1. wurtzite CoO(0001) with 5.7 bridging OH per nm² (a model of cobalt's native oxide), carrying the product of Mo(CO)6 → Mo(CO)5* + CO, H2 adsorbed, 1.40 nm² cell: r2SCAN+rVV10 shortest H–Co distance between the molecule and the surface (H in the molecule, Co in the surface) 2.86 Å, adsorbate net charge from Bader analysis -0.01 e